## monoclinic ZrO2 (P21/c), N on O's site next to Nb on Zr's site, charge -1, spin 1/2, on the O site with 4 Zr at a mean 2.21 Å, about C1 symmetry, nucleus: O with 1 Nb at 2.03 Å and 2 Zr at 2.08 to 2.14 Å, 2.03 Å from the atom with the most spin
DFT-HSE06 results
smallest-magnitude principal value of the ¹⁷O hyperfine tensor: -2.82 MHz
¹⁷O HFC principal value Aii (second largest in magnitude): 5.94 MHz
¹⁷O A-tensor eigenvalue of largest magnitude: 8.12 MHz
A_iso^core(¹⁷O): 0.59 MHz

## baddeleyite-type HfO2, Ca_Hf–W_Hf complex, charge +1, spin 1/2, about C1 symmetry, nucleus: O with 3 Hf at 2.04 to 2.16 Å, 2.61 Å from the atom with the most spin
DFT-HSE06 results
remark: this charge is never the stable one
smallest-magnitude principal value of the ¹⁷O hyperfine tensor: -0.14 MHz
¹⁷O HFC principal value Aii (second largest in magnitude): -0.66 MHz
¹⁷O A-tensor eigenvalue of largest magnitude: -47.2 MHz
A_iso^core(¹⁷O): 13.2 MHz

## α-Al2O3, Si_Al–Zn_Al complex, charge +1, spin 1/2, about C1 symmetry, nucleus: O with 3 Al at 1.87 to 1.94 Å and 1 Zn at 2.06 Å, 2.56 Å from the atom with the most spin
DFT-HSE06 results
smallest-magnitude principal value of the ¹⁷O hyperfine tensor: 5.25 MHz
¹⁷O HFC principal value Aii (second largest in magnitude): 5.32 MHz
¹⁷O A-tensor eigenvalue of largest magnitude: -97.0 MHz
A_iso^core(¹⁷O): 28.5 MHz